{"compound": "PdSe2", "space_group": "Pbca", "system": "neutral Se vacancy, 24-atom cell, Se-rich", "method": "optB88-vdW", "remark": "doubtful: it includes the strain energy of another functional's geometry", "ΔEf [eV]": 0.84}